Computed values

InGaZnO₄ (indium gallium zinc oxide) [P2/m], gallium-site manganese (Mn(Ga)), Ga and Zn ordered in rows, charge +1, spin 3/2, about Cs symmetry, nucleus: Ga with 5 O at 1.86 to 2.17 Å, 3.36 Å from the atom with the most spin, mean of 2 alike
functional: PBEsol on HSE06 geometries
remark: the isotropic part lacks core polarization
isotropic hyperfine parameter a(⁶⁹Ga): 33.5 MHz
Ga-69 dipolar hyperfine constant A_dip (A∥ = A_iso + 2A_dip): 1.50 MHz